When Ga₅AgTe₈ [C2, monoclinic] is calculated with HSE06 + SOC, the intrinsic carrier concentration ni at T = 300 K is 6.7e+13 per cm³, the intrinsic carrier concentration ni at T = 600 K is 6e+16 per cm³ and the intrinsic carrier concentration ni at T = 900 K is 9e+17 per cm³.
We ran r²SCAN + SOC on Mg₂Si₂AsP₃ [C2, monoclinic] and found that its intrinsic carrier concentration ni at T = 900 K is 3.4e+15 per cm³.
When Nb₂O₃ (niobium sesquioxide) [R3̄, rhombohedral] is calculated with HSE06 + SOC (remark: The electrons are so heavy that they may hop rather than move in bands, which the calculation assumes), the intrinsic carrier concentration ni at T = 300 K is 1.5e+16 per cm³, the intrinsic carrier concentration ni at T = 600 K is 4.3e+18 per cm³ and the intrinsic carrier concentration ni at T = 900 K is 3.5e+19 per cm³.
We ran r²SCAN + SOC on Bi₂O₂S (bismuth oxysulfide) [P3̄m1, trigonal] and found that its intrinsic carrier concentration ni at T = 900 K is 2.5e+16 per cm³.
We ran r²SCAN + SOC on AlAuAg₂F₆ [C2/m, monoclinic] and found that its intrinsic carrier concentration ni at T = 900 K is 9.6e+15 per cm³.
When MoW₃Te₆Se₂ [P3m1, trigonal] is calculated with HSE06 + SOC, the intrinsic carrier concentration ni at T = 300 K is 4.6e+16 per cm³, the intrinsic carrier concentration ni at T = 600 K is 2.1e+18 per cm³ and the intrinsic carrier concentration ni at T = 900 K is 9.5e+18 per cm³.
When HfGeTe [P4/nmm, tetragonal] is calculated with r²SCAN + SOC (remark: The undoped crystal's own electrons and holes change the coefficient by 10 μV/K or more up to 10²¹ per cm³ at 300 K, up to 10²¹ at 600 K and up to 10²¹ at 900 K, and the second set's often at heavier doping and lower temperature too. Those values, of which some even have their sign reversed, hang on the overlap, and on giving electrons and holes the same relaxation time. r2SCAN can close a real gap. HSE06 gives these bands no gap), the intrinsic carrier concentration ni at T = 300 K is 7e+20 per cm³, the intrinsic carrier concentration ni at T = 600 K is 7.4e+20 per cm³ and the intrinsic carrier concentration ni at T = 900 K is 8e+20 per cm³.
We ran HSE06 + SOC on CdP₂ (cadmium diphosphide) [I4₁22, tetragonal] and found that its intrinsic carrier concentration ni at T = 900 K is 1.1e+16 per cm³.